Crystal	Space group	Case	Method	Remark	Result
hexagonal ReMoS$_{4}$	P$\bar{6}$m2	-	r²SCAN	doubtful: it includes the strain energy of another functional's geometry	E$_{f}$ -0.63 eV/atom
ordered Sn$_{0.5}$Ge$_{0.5}$Se	-	two-dimensional crystal	HSE	doubtful: the k-points may have missed a band edge, or a crossing of bands	calculated minimum vertical band gap 1.691 eV
tetragonal ordered Ga$_{0.5}$Al$_{0.5}$Sb	P$\bar{4}$m2	-	HSE06@PBE	-	calculated minimum vertical band gap 0.919 eV
tetragonal ordered Ge$_{0.5}$Sn$_{0.5}$O$_{2}$	P$\bar{4}$2$_{1}$m	-	GGA-PBEsol	-	average electron effective mass 0.19 mₑ
SnSi3C4	P-43m	-	GFN1-xTB (tight binding)	-	average electron effective mass 0.52 mₑ
GaTe	-	two-dimensional crystal, -2.4% in-plane biaxial strain	GGA-PBEsol	-	frequency of the lowest Γ-point optical mode (negative values denote imaginary frequencies) 44.75 cm⁻¹
hexagonal Ag$_{3}$As	P6$_{3}$cm	+3% (0001) biaxial strain	PET-OMAD-S (machine-learned potential)	-	V/N 18.3 Å³ per atom
orthorhombic Cr$_{3}$SiO$_{8}$	Pmmm	-	GGA-PBE	-	DOS within ~0.4 eV of E$_{F}$ 0.312 states/eV per atom; spin polarisation near the Fermi level 99.41 %; maximum local spin moment 1.761 Bohr magnetons
Zr$_{3}$Cl$_{4}$F$_{2}$	-	two-dimensional crystal, in-plane uniaxial ε = +1.5%, ⊥ shortest lattice translation	r²SCAN	-	calculated minimum vertical band gap 1.379 eV
cubic HfSrO$_{3}$	-	-	GGA-PBEsol	-	V/N 13.9 Å³ per atom
high quartz (SiO$_{2}$)	-	-1.6% (0001) biaxial strain	non-SCC DFTB (tight binding)	-	elastic strain energy 2.875 meV/atom; mean biaxial stress (tension positive) -2.199 GPa
trigonal NiFeTe$_{2}$	P$\bar{3}$m1	-	GGA-PBEsol	-	DOS within ~0.2 eV of E$_{F}$ 0.943 states/eV per atom; mean magnitude of the group velocity on the Fermi surface 3.016 10⁵ m/s
orthorhombic Pb$_{3}$GeSn$_{2}$	Imm2	-	r²SCAN	-	DOS within ~0.2 eV of E$_{F}$ 0.165 states/eV per atom
ZrTa5C6	C2/m	-	GGA-PBE	-	V/N 11.5 Å³ per atom
monoclinic TaNb$_{2}$VO$_{8}$	P2/m	-	GGA-PBE	doubtful	magnetic moment per atom 0.00 Bohr magnetons per atom
SrPbHfTiO6	Pmmm	-3% biaxial strain in the (001) plane	GGA-PBEsol	-	average electron effective mass 0.71 mₑ
trigonal ordered AlAs$_{0.5}$Sb$_{0.5}$	P3m1	-1% (0001) biaxial strain	GGA-PBEsol	-	V/N 25.6 Å³ per atom
monoclinic In$_{2}$Cd$_{3}$GeO$_{8}$	Cm	-1.5% (001) biaxial strain	GGA-PBEsol	-	cell parameter a 17.82 angstrom; unit-cell edge length b 3.321 angstrom; unit-cell edge length c 6.369 angstrom; mass per unit volume 6.798 g/cm³; mean distance to the closest neighbouring atom 2.030 angstrom; shortest bond length from O to its first coordination sphere 1.795 angstrom
rhombohedral ordered Ge$_{0.75}$Si$_{0.25}$	R3m	-2% (10$\bar{1}$0) biaxial strain	GFN1-xTB (tight binding)	-	frequency of the lowest Γ-point optical mode (negative values denote imaginary frequencies) 51.92 cm⁻¹
orthorhombic MnFeLiO$_{4}$	Imma	-	GGA-PBE	-	E$_{f}$ -1.66 eV/atom
orthorhombic TiSi$_{2}$O$_{6}$	C222	+2% [100] uniaxial strain	GGA-PBEsol	-	elastic strain energy 2.033 meV/atom; σ$_{uniaxial}$ (tensile > 0) 2.140 GPa
tetragonal TiCuPbO$_{4}$	I4mm	-	SevenNet-0 (machine-learned potential)	-	E$_{f}$ -1.55 eV/atom
monoclinic Bi$_{2}$Se$_{3}$O$_{10}$	C2/c	-2.4% (001) biaxial strain	GGA-PBE	-	elastic strain energy 3.893 meV/atom; mean biaxial stress (tension positive) -1.383 GPa
orthorhombic CuPtCoMn	Pmmm	-	GGA-PBEsol	-	calculated bandgap 0.00 eV